| crystal | space group | system | method | remark | defect formation energy ΔHD,q (q = +1, EF = EV) [eV] | defect formation energy ΔHD,q (q = -1, EF = EV) [eV] | defect formation energy ΔHD,q (q = -2, EF = EV) [eV] |
|---|---|---|---|---|---|---|---|
| InAlSb2 | R3m | Sn on In's site, in the growth that favours it most | r2SCAN+rVV10 with HSE06 band edges | further charges may be stable | -0.23 | 2.01 | 3.88 |